Calculated properties

Crystal, Symmetry, Case, Method, Remark, Result
magnesium monoxide, -, "point defect Zr_{Mg}, q = +1, 1 unpaired spin", GGA-PBEsol, sensitive to a small gap between the defect's levels, harmonic zirconium–oxygen stretch constant for the 2 closest oxygen atoms 6.5 eV/Å²; Zr–O bond-stretching force constant k (3rd–6th closest O atoms) 6.8 eV/Å²
the gas-phase ligand exchange SiH2I2 + Si(CH3)3(N(CH3)2) → SiH2IN(CH3)2 + SiI(CH3)3, -, -, CCSD(T)//ωB97X-D3(BJ), not checked against measurements, ΔrH(298 K) -36.6 kJ mol⁻¹
elemental silicon, -, "B_{Si}–Niᵢ complex, charge 0, spin 1/2, about Cs symmetry, nucleus: Si with 4 Si at 2.36 to 2.38 Å, 2.93 Å from the atom with the most spin, mean of 2 alike", HSE06 hybrid DFT, -, Voronoi spin population of the atom 0.002 electrons; Ns↑ − Ns↓ in the atom's PAW sphere 0.001 electrons; local p-channel spin population (PAW-sphere projection) 0.001 electrons
amorphous In-Ga-Zn oxide (In:Ga:Zn = 1:2:1), -, "H atom (neighbours Ga at 1.58 Å (which has 3 O); nearest O at 2.45 and 2.64 Å) at an O vacancy with one H 2.0 Å away (charge 0; as H on metal; the missing O was bonded to 2 Ga and 1 Zn; the metals nearest to the vacant site are Ga at 1.6 Å, Zn at 2.1 Å, Ga at 2.3 Å, Ga at 3.1 Å and Zn at 3.1 Å)", r2SCAN meta-GGA, not checked against measurements; a learned potential made the glass; this form is never the stable one in HSE06, Fermi contact term of the ¹H hyperfine interaction 40.6 MHz; principal value of A(¹H) with the smallest magnitude 37.3 MHz; principal value of A(¹H) with the second-largest magnitude 38.7 MHz; ¹H hyperfine interaction along the principal axis of strongest coupling 45.7 MHz
4H-carborundum, -, "C_{Si}–F_{C} complex, on a hexagonal Si lattice site and a quasi-cubic C lattice site, total spin moment 1 μB in the 0 charge state and 0 μB in the -1 charge state", r2SCAN + one-dimensional multiphonon theory with HSE06 coupling, "from an extrapolated curve; other routes probably dominate; such values missed their lab check badly, and real capture can be far faster", "hole capture cross-section σp at 300 K via direct multiphonon emission, defect charge q = -1 before capture 9.1e-22 cm²"
hydroxyl-terminated monoclinic HfO₂(1̄11) with 2.3 terminal and 2.3 bridged OH per nm², -, "band of the Hf-O stretch of O bonded to Hf and Mo (mixed with the skeletal bend at Mo bonded to four F and three O; symmetric Mo-F stretch of F bonded to Hf and Mo; one mode per cell) at the reacting site after the step O-MoF5* + H2O → O-MoF4(OH)* + HF (earlier: MoF6 binds at O-H and loses F as HF), in-plane cell area of 1.3 nm²", GGA-PBEsol, "other bonds also changed, which the equation doesn't show; the product may have lower forms", avg. bond length (stretching bonds) 2.275 angstrom
TiN(001)/a-Ta₂O₅/TiN(001) stack with 5.2 extra O atoms per nm², -, O atom (bonded to 2 Ta at 1.90 to 2.05 Å with an angle of 130°; 1.8 Å from the defect's centre; 3.2 Å into the amorphous Ta2O5 from the electrode's outer plane) at an O vacancy (1.9 Å into the amorphous Ta2O5 from the electrode's outer plane) in a stack, r2SCAN ΔSCF, atoms' shifts narrowly missed their lab check; one small model of the interface; a lower structure may be missing; the oxide's binding energies are probably too high, "O 1s core-electron binding energy (CEBE) from the Fermi level, with one-line calibration to experiment 530.16 eV"
clean Ru(0001), -, "ordered monolayer of the phosphonic acid C12H27O3P (R-PO(OH)2 → RPO3H* + ½ H2, R = dodecyl), Γ = 3.17 molecules nm⁻², 1/cell", BEEF-vdW on rev-vdW-DF2 geometries, not checked against measurements, reaction energy per molecule relative to the uncoated surface and gas-phase molecules (negative = favorable) -2.31 eV; work function of the surface without the monolayer 5.23 eV
beta-trisilicon tetranitride, -, "Ge_{Si}–Ge_{Si} complex, charge -2, atom: N with 1 Si at 1.68 Å and 2 Ge at 1.78 to 1.97 Å, 1.8 Å from the defect", PBEsol ΔSCF on r2SCAN geometries, such values missed their lab check, N 1s core-level shift relative to the same site in the perfect crystal -1.90 eV; N 1s core-level shift with respect to the site-averaged pristine bulk value -1.80 eV
amorphous In-Ga-Zn oxide (In:Ga:Zn = 4:1:1), -, "O atom (of a hydroxyl; neighbours In at 2.16 Å (which has 6 O), In at 2.23 Å (5 O), In at 2.51 Å (6 O); H at 0.988 Å; 0.99 Å from the defect) at interstitial H (charge +1; as a hydroxyl; nearest metals Ga at 2.6 Å, In at 2.6 Å, In at 2.8 Å, In at 3.0 Å and In at 3.3 Å)", LAK on r2SCAN geometries, "such values missed their lab check; a learned potential made the glass; the structure isn't a minimum in HSE06; includes a lasting rearrangement of the glass; the sign means little, as η is near 1", ¹⁷O quadrupolar coupling constant C_Q -5.11 MHz; quadrupolar asymmetry parameter ηQ 0.76
monoclinic ZrO2, P21/c, "Cl on O's site next to Ge on Zr's site, charge 0, spin 1/2, on the O site with 3 Zr at a mean 2.09 Å, about C1 symmetry, nucleus: Ge with 4 O at 1.82 to 2.16 Å and 1 Cl at 2.43 Å, part of the defect and with the most spin", PBEsol on HSE06 geometries, this charge is never the stable one; the isotropic part lacks core polarization, isotropic ⁷³Ge hyperfine constant -997 MHz; uniaxial part (A∥ − A_iso)/2 of the Ge-73 hyperfine tensor -9.17 MHz
the reaction MoOI2* → MoOI* + I* on Si-terminated Mo5Si3(110), -, -, r2SCAN+rVV10//rev-vdW-DF2, "the same calculation in rev-vdW-DF2 missed its lab check; the barrier may be too low, as DFT didn't follow the whole path", activation energy from the adsorbed reactant 1.21 eV
α-quartz SiO2, P3221, "Hf on Si's site next to interstitial Na, charge 0, spin 1/2, about C1 symmetry, nucleus: O with 2 Si at 1.61 Å, 3.35 Å from the atom with the most spin", PBEsol on HSE06 geometries, this charge is never the stable one, ¹⁷O isotropic hyperfine coupling constant -39.2 MHz; ¹⁷O dipolar hyperfine coupling T (A∥ = a_iso + 2T) -1.02 MHz; nuclear quadrupole coupling constant of ¹⁷O -5.22 MHz; Voronoi spin population of the atom 0.045 electrons
TS for gas-phase activation of H₂O by CuI via oxidative addition to form CuH(OH)I, -, triplet PES, ωB97X-D3(BJ), -, magnitude of the imaginary vibrational frequency 1191 cm^-1; Hirshfeld charge of the first reactant fragment 0.19 e; integrated spin density on the atoms of reactant 1 1.21
Ca-Hf co-doped wurtzite Al₀.₆₇Sc₀.₃₃N with 4.17% Ca and 4.17% Hf on the cation sites, -, "zero stress, one Al₂₈Sc₁₆Hf₂Ca₂N₄₈ special quasirandom structure (SQS)", r2SCAN meta-GGA, the same calculation in r2SCAN+rVV10 missed its lab check, high-frequency relative permittivity ε∞ perpendicular to c 5.11; ε∞ parallel to c 5.36
AlP (F-43m) with Mg on 3.12% of the Al sites (7.6×10²⁰ cm⁻³), -, "periodic array of neutral dopants, at the undoped r2SCAN lattice, no spin-orbit coupling", r2SCAN meta-GGA, not checked against measurements, valence band edge shift due to doping (lowest split component) -0.404 eV; spectral weight carried by the lowest component of the split valence band maximum 9 %; shift of the second-lowest VBM sublevel (doped − undoped) 0.086 eV; spectral weight of the second-lowest sublevel of the split valence band edge 90 %
a-In-Zn-O (cation ratio In:Zn = 2:1), -, "O atom (bonded to 4 In at 2.14 to 2.22 Å), quenched sample no. 4, free of defects", LAK on r2SCAN geometries, such values missed their lab check; a learned potential made the glass, ¹⁷O quadrupolar coupling constant C_Q -1.47 MHz
bare α-Al2O3(0001), -, "ligand transfer O* + PCl3 → O-PCl2* + Cl*, which hands Cl to a top Al atom (originally bonded to 3 O), 1.37 nm² cell", rev-vdW-DF2//r2SCAN+rVV10, not checked against measurements; other bonds change too, reaction energy from the separated reactants to the product -4.49 eV
amorphous In-Ga oxide (In:Ga = 3:1), -, "O atom (bonded to 3 In and 1 Ga; 3.47 Å from the defect) at an O vacancy holding one H (charge -1; as H on metal; the missing O was bonded to 4 In; nearest metals In at 1.7 Å, In at 2.3 Å, In at 2.4 Å, In at 2.7 Å and In at 3.2 Å)", LAK on r2SCAN geometries, "such values missed their lab check; a learned potential made the glass; it may ionize in a larger cell; metals trap two of the electrons, and in HSE06 such forms are almost never as stable as charge +1", ¹⁷O quadrupolar coupling constant C_Q -1.87 MHz
nickel replacing one host atom in the outermost plane of the molybdenum (100) surface, -, -, BEEF-vdW on rescaled rev-vdW-DF2 geometries, "the same calculation in rev-vdW-DF2 missed its lab check on pure metals; reference state: run without spin, though it may be magnetic", energy of segregation from the corresponding site 4.6 Å deep to this site (negative if favorable) -1.66 eV
clean W(110), -, "F atom (bonded to 3 W of the surface) of reacted CF2 (split into CF (on W) and F (on W)), at a coverage of 0.88/nm²", r2SCAN on r2SCAN+rVV10 geometries, other products may be lower, "Bader charge on F in the ground state -0.75 e; F Bader charge (core-hole state, incl. hole charge) -0.09 e; screening electrons gained by the adsorbate with the core hole (Bader count, which overstates charge transfer) 0.37"
gas-phase proton-transfer reaction ZrClI₃ + HI → ZrI₄ + HCl, -, -, ωB97X-D3(BJ), -, "ΔS‡(298 K, 1 bar) relative to separated reactants on the singlet surface -146.8 J/(mol K); zero-point vibrational energy contribution to the enthalpy of activation from separated reactants along the singlet path -3.2 kJ mol⁻¹"
carbon, Fd3̄m, "point defect Au_{C}, charge 0, spin 3/2, about Td symmetry, nucleus: C with 4 C at 1.49 to 1.56 Å, 2.59 Å from the atom with the most spin, mean of 12 alike", r2SCAN on HSE06 geometries, in a test radical the isotropic part was over 25% off the all-electron value, isotropic ¹³C hyperfine coupling constant -3.99 MHz; anisotropic ¹³C HFC A_aniso (A∥ = A_iso + 2A_aniso) 0.53 MHz
cleavage of the Si–O bond by H₃PO₄ in water for the Si(OH)F₂-OSiH₃ cluster model of SiO₂, -, "1 extra explicit H2O, etchant concentration 1 mol/L, stepwise via adduct", ωB97M-V/SMD//B3LYP-D4, this method missed its lab check, ΔE_elec of the product complex vs. separated reactants -27.8 kJ mol⁻¹